Simulation summary

At the LDA level, lead hafnate (R3m, rhombohedral) shows an average high-frequency dielectric constant of 5.776, a zero-frequency electronic refractive index (directional average) of 2.403 and a ne − no of -0.047. At the r2SCAN level, Hf2SrBa3S8 (C2, monoclinic) shows an average high-frequency dielectric constant of 4.378 and a zero-frequency electronic refractive index (directional average) of 2.092.